First-principles data

Al(CH3CH(CH2)CH3)Cl2* → AlCl2* + CH3CH(CH2)CH3* on the Al-terminated Ni2Al3(10-11) surface by rev-vdW-DF2 (remark: this method missed its lab check) -> activation barrier from the adsorbed reactant 1.02 eV, energy of the transition state relative to the gas-phase reactant -1.48 eV
interstitial Mn atom in porous organosilicate glass (SiCOH) with two methyls per three Si atoms, q = +1, midgap Fermi level, mean over the most stable site in each supercell by PBEsol on r2SCAN geometries (remark: not checked against measurements; the glass is a bond-switching model) -> solution energy (against bulk Mn) 3.62 eV, solution energy (against a free Mn atom) -0.94 eV
o-hafnia (space group Pca21, no. 29), Si-Sr pair (Si_Hf–Sr_Hf), charge -2, C1 symmetry, local vibrational mode: the 2nd highest of 3 by r²SCAN (remark: its lab check passed, but had no case like this) -> harmonic wavenumber 839 cm-1, harmonic wavenumber (³⁰Si in place of ²⁸Si at the defect's Si) 831 cm-1
AlN(0001) with 75% OH and 25% H2O on the top-layer Al sites, surface O atom (bonded to Al, and to Si of the adsorbate; 0.1 Å above the adsorbate-free surface's top heavy atom) beside intact adsorbed SiCl4, θ = 1.00 nm⁻² by r2SCAN ΔSCF on r2SCAN+rVV10 geometries (remark: its lab check passed, but had no case like this; the slab has an unscreened polarization field; the surface is metastable, as it has a lower form; partly dissociated, with a bond stretched by over 18%; the slab's own field lowers the top's lines by roughly 0.55 eV against the substrate's; a bond of the surface opens) -> core-level O 1s binding energy (from the vacuum level of the adsorbate-free surface, calibrated to one measured line) 535.95 eV
m-zirconium dioxide, substitutional Cu on the Zr site, at the chemical-potential limit giving the lowest formation energy, Δμ(Cu) = -0.47 eV, Δμ(Zr) = -9.04 eV (elemental references) by r2SCAN with HSE06 band edges (remark: not checked against measurements) -> formation energy with Fermi level at valence band top (charge 0) 3.59 eV
single Ag atom adsorbed on Ti(0001) at a biaxial strain of −1.5% by GGA-PBEsol (remark: the same calculation in r2SCAN+rVV10 missed its lab check on metal adatoms; the program warned about an electronic state) -> adsorption energy from the free atom (negative if bound) -3.316 eV
bare W(110) slab, C atom (bonded to H and 2 C, and to 3 W of the surface) of intact adsorbed Pt(MeCp)Me3, θ = 0.88 nm⁻² by r2SCAN ΔSCF on r2SCAN+rVV10 geometries (remark: not checked against measurements; partly dissociated, with a bond stretched by over 18%; at best metastable, as a reacted form is lower) -> core-level C 1s binding-energy shift (relative to C bonded to H, 2 C and Pt in gaseous Pt(MeCp)Me3, 1.41, 1.43 and 2.33 Å from its heavy neighbours, after adding the adsorbate-free surface's work function) -0.84 eV, initial-state part of the C 1s shift (relative to C bonded to H, 2 C and Pt in gaseous Pt(MeCp)Me3, 1.41, 1.43 and 2.33 Å from its heavy neighbours, after adding the adsorbate-free surface's work function) 1.69 eV, final-state (screening) part of the C 1s shift (relative to C bonded to H, 2 C and Pt in gaseous Pt(MeCp)Me3, 1.41, 1.43 and 2.33 Å from its heavy neighbours, after adding the adsorbate-free surface's work function) -2.53 eV
rutile SnO2 (space group P42/mnm), Sb on Sn's site next to a vacancy of Sn, charge -2, spin 1/2, about C1 symmetry, nucleus: Sn with 6 O at 2.06 to 2.07 Å, 3.56 Å from the atom with the most spin by HSE (remark: not fully relaxed) -> net spin on the atom (in its Voronoi cell) -0.001 electrons, net s spin on the atom (in its PAW sphere) -0.001 electrons, net p spin on the atom (in its PAW sphere) -0.001 electrons
reactant complex of the gas-phase silylation MoO2(acac)2 + SiHCl3 → MoO2(SiCl3)(acac) + Hacac, singlet; Hacac: acetylacetone (enol), acac: acetylacetonate by PBE0-D3(BJ)//ωB97X-D3(BJ) (remark: not checked against measurements) -> enthalpy at 298 K relative to the separated reactants -27.2 kJ/mol
ordered GeSe0.75S0.25 (space group P-1, no. 2), substitutional Er on the Ge site, ordered-alloy host, defect on the 2i Wyckoff position with 1 S and 2 Se neighbours (mean distance 2.53 Å), growth extreme that favours the defect, μ_Er − μ_Er(elemental) = -5.03 eV, μ_Ge − μ_Ge(elemental) = 0 eV by r2SCAN+rVV10 with HSE06 band edges (remark: the guest's 4f shell is frozen; not checked against measurements) -> formation energy with Fermi level at valence band top (charge +1) 0.65 eV, formation energy with Fermi level in mid gap 1.38 eV
hydrogen loss from adsorbed HCOOH (HCOOH* → COOH* + H*) on the Rh(111) slab carrying 1.9 preadsorbed C5H4Me groups per nm², periodic surface cell of 1.57 square nanometres by r2SCAN+rVV10//rev-vdW-DF2 (remark: the same calculation in rev-vdW-DF2 missed its lab check on clean surfaces' barriers; the slab's lower magnetic state isn't used; the clean surface's cell may differ in width; the clean surface's value is doubtful) -> energy of the transition state less that on the clean surface, both relative to the gas 0.05 eV
clean (110) surface of GaAs, C atom (in C2H6Al; bonded to 3 H and Al; C-Al 1.95 Å) of the adsorbed product of the step AlMe3 → AlMe2* + Me*, θ = 0.74 nm⁻² by HSE06 ΔSCF on r2SCAN+rVV10 geometries (remark: its lab check passed, but had no case like this; the product may have lower forms) -> core-level C 1s binding energy (from the vacuum level of the adsorbate-free surface, calibrated to one measured line) 288.32 eV